Calculated properties

Formula & Space group & System & Method & Result \\
\hline
CuNbTi2 & No. 225 & at the lattice parameters of Ti2NbPd & HSE & density of states within about 0.2 eV of the Fermi level 0.814 states/eV per atom; mean Fermi velocity 2.965 10⁵ m/s \\
Ta4FeCo & I422 & +4.5% shear strain between [110] and [001] & AM05 & density of states within about 0.2 eV of the Fermi level 0.985 states/eV per atom; energy relative to the unstrained cell 6.445 meV/atom; shear stress 3.078 GPa \\
Hf3W3Ge2Si & P-62m & on the lattice of Ti3W3Ge2Si & r²SCAN & density of states within about 0.2 eV of the Fermi level 0.786 states/eV per atom \\
SrCrF6 & R-3m & - & WC & density of states within about 0.2 eV of the Fermi level 0.791 states/eV per atom; spin polarisation near the Fermi level 100 %; largest spin moment on one atom 1.865 μB \\